DFT results

Task: estimate the r²SCAN result for PdZnIn4 [P4/mmm].
Answer: formation energy from the elements -0.26 eV atom⁻¹

Task: estimate the PET-MAD-S 1.6 (machine-learned potential) result for ScZnBi [I4/mmm].
Answer: formation energy from the elements -0.41 eV atom⁻¹

Q: What does r²SCAN give for orthorhombic InAgCoSb [Pmn21, No. 31] (remark: doubtful: it includes the strain energy of another functional's geometry)?
A: The formation energy from the elements is 0.13 eV atom⁻¹.

Task: estimate the PBEsol result for orthorhombic PbCsBr3 [Amm2, No. 38].
Answer: formation energy from the elements -1.42 eV atom⁻¹

Q: What does r²SCAN give for tetragonal CoUPbBaO6 [P4/nmm, No. 129]?
A: The formation energy from the elements is -2.44 eV atom⁻¹.

Task: estimate the LDA result for rhombohedral PbVO2 [R-3m, No. 166] (remark: doubtful: it includes the strain energy of another functional's geometry).
Answer: formation energy from the elements -1.88 eV atom⁻¹

Q: What does PBEsol give for hexagonal TiGdO3 [P63/mmc, No. 194]?
A: The formation energy from the elements is -3.25 eV atom⁻¹.

Q: What does rev-vdW-DF2 give for AlSbSe [P21/m]?
A: The formation energy from the elements is -0.46 eV atom⁻¹.

Q: What does LDA give for tetragonal AlRh2W [P4/mmm, No. 123]?
A: The formation energy from the elements is -0.64 eV atom⁻¹.

Task: estimate the PBEsol result for rhombohedral ZrPbO3 [R-3c, No. 167].
Answer: formation energy from the elements -2.57 eV atom⁻¹

Q: What does PBEsol give for tetragonal AuCaAs [I41md, No. 109]?
A: The formation energy from the elements is -0.81 eV atom⁻¹.

Task: estimate the r²SCAN result for trigonal GaB2N2P [P3m1, No. 156].
Answer: formation energy from the elements -0.41 eV atom⁻¹

Task: estimate the MACE-MPA-0 (machine-learned potential) result for hexagonal SnPbAg2O4 [P-6m2, No. 187].
Answer: formation energy from the elements -0.80 eV atom⁻¹

Task: estimate the PBEsol result for rhombohedral Ga2AlLaO6 [R-3, No. 148].
Answer: formation energy from the elements -2.63 eV atom⁻¹

Q: What does PBEsol give for Al2ZnN [Cmcm]?
A: The formation energy from the elements is -0.39 eV atom⁻¹.

Task: estimate the AM05 result for tetragonal RuIn2 [P4/mmm, No. 123] (remark: doubtful: it includes the strain energy of another functional's geometry).
Answer: formation energy from the elements -0.05 eV atom⁻¹

Task: estimate the AM05 result for hexagonal Zn4Co2Y3 [P-6, No. 174] (remark: doubtful: it includes the strain energy of another functional's geometry).
Answer: formation energy from the elements -0.24 eV atom⁻¹

Task: estimate the HSE06+D3(BJ) result for monoclinic WNbS4 [P2/m, No. 10] (remark: doubtful: it includes the strain energy of another functional's geometry).
Answer: formation energy from the elements -0.89 eV atom⁻¹

Task: estimate the PET-OMAD-S+D3(BJ) (machine-learned potential) result for monoclinic Zn4SbP3Cl4 [Cm, No. 8].
Answer: formation energy from the elements -0.62 eV atom⁻¹

Task: estimate the LDA result for monoclinic C10H6Ga2F4N4 [C2/m, No. 12] (remark: doubtful: it includes the strain energy of another functional's geometry).
Answer: formation energy from the elements -0.41 eV atom⁻¹

Task: estimate the PBEsol result for Ni2Ag4Cu3Sn3 [P3m1].
Answer: formation energy from the elements 0.07 eV atom⁻¹

Q: What does r2SCAN-L give for orthorhombic Ti3HfSi2 [Fmm2, No. 42] (remark: doubtful: it includes the strain energy of another functional's geometry)?
A: The formation energy from the elements is -0.64 eV atom⁻¹.

Task: estimate the rev-vdW-DF2 result for monoclinic GaInSe2Te [Cm, No. 8].
Answer: formation energy from the elements -0.36 eV atom⁻¹

Q: What does PET-OMat-S (machine-learned potential) give for monoclinic Sn2Ga4Ca3 [C2/m, No. 12]?
A: The formation energy from the elements is -0.47 eV atom⁻¹.

Task: estimate the r²SCAN result for tetragonal BiInNiPd [P4mm, No. 99].
Answer: formation energy from the elements -0.03 eV atom⁻¹

Task: estimate the LDA result for trigonal Al2Cr3MoC2 [P3m1, No. 156].
Answer: formation energy from the elements -0.22 eV atom⁻¹

Task: estimate the PBEsol result for orthorhombic AlZn2CuTe4 [Ama2, No. 40].
Answer: formation energy from the elements -0.34 eV atom⁻¹

Q: What does HSE06 give for orthorhombic ZnAuCuPd2 [Cmcm, No. 63]?
A: The formation energy from the elements is -0.41 eV atom⁻¹.

Q: What does PBEsol+D3(BJ) give for rhombohedral Hg3CdS4 [R3m, No. 160]?
A: The formation energy from the elements is -0.42 eV atom⁻¹.

Q: What does vdW-DF-cx give for monoclinic Au2La3Si4 [C2/m, No. 12]?
A: The formation energy from the elements is -0.84 eV atom⁻¹.

Task: estimate the rev-vdW-DF2 result for HfSn2PtSe8 [P3m1].
Answer: formation energy from the elements -0.59 eV atom⁻¹

Task: estimate the PBEsol result for monoclinic Al2Ru2Pr2C [C2/m, No. 12].
Answer: formation energy from the elements -0.40 eV atom⁻¹